Simulation summary

Calculations on the point defect As_O in m-HfO2 (on O bonded to 3 Hf at 2.08 Å on average, magnetization 1 μB per cell at charge +2 and 0 μB per cell at charge +1, not the lowest-energy form at charge +1) with HISS (remark: it has rearranged away from the named sites; one charge is never the lowest (negative U); such values missed their lab check) yield a ΔE_rel at q = +2, initial geometry q = +1 of 0.98 eV, a mean number of phonons emitted (Huang–Rhys factor) on relaxing in charge state +2 from the charge +1 geometry of 24, an accepting-mode phonon energy ħΩ for charge state +2, along the +2/+1 configuration coordinate of 34 meV, a ΔE_rel at q = +1, initial geometry q = +2 of 1.00 eV, a mean number of phonons emitted (Huang–Rhys factor) on relaxing in charge state +1 from the charge +2 geometry of 24 and an accepting-mode phonon energy ħΩ for charge state +1, along the +2/+1 configuration coordinate of 34 meV.

With HISS, we obtain for the point defect C_i in beta-Si3N4 in P6_3/m (spin state with total moment 1 μB for defect charge +1 and 2 μB for defect charge 0, metastable form of the defect at charge 0) (remark: such values missed their lab check) a ΔE_rel at q = +1, initial geometry q = 0 of 1.50 eV.